Formula & Symmetry & Functional & Result \\
\hline
lanthanum chromium carbide (LaCr₄C₄) & No. 87 & r²SCAN & DOS-weighted average of E − EF over occupied C 2p states -3.99 eV \\
Na₂Si₃O₇·H₂O & No. 14 & r²SCAN & hole effective mass mh* at 7° from [001] 45 m₀ \\
titanium iron boride (TiFeB₃) & No. 63 & r²SCAN & Ti 3d PDOS at EF (states/eV/Ti atom) 0.43; Fe 3d PDOS at EF (states/eV/Fe atom) 0.66; B 2p PDOS at EF (states/eV/B atom) 0.064 \\
Mo2TeSe3 & P3m1 & r2SCAN+rVV10 & NN Mo–Se separation 2.53 Å; NN Mo–Te separation 2.70 Å \\
SrCaZn₂Bi₄ intermetallic & No. 107 & r2SCAN+rVV10 & CIE L* 73; CIELAB a* -1; colour coordinate b* -12; colour coordinate C* (CIELAB) 12 \\
Y3RuPt2 & P4/mmm & r²SCAN & DOS at EF with SOC 0.40 per eV per atom; E_coh with spin-orbit coupling 5.73 eV/atom \\
Cs2PuI2Cl2 & I4/mmm & r2SCAN+rVV10 & magnetic moment per atom 0.86 Bohr magnetons per atom \\
lithium thallium niobium sulfide (LiTl₂NbS₄) & No. 70 & r2SCAN+rVV10 shifted to the HSE06 gap & direct absorption onset at α = 1 μm⁻¹ 3.09 eV; calculated absorption edge offset above Eg 0.26 eV; direct absorption onset at α = 10 μm⁻¹ 3.28 eV; direct optical absorption coefficient α at λ = 589 nm 0.00 per μm; ideal solar cell efficiency for a 0.5 μm thick absorber with direct absorption only 3.4 % \\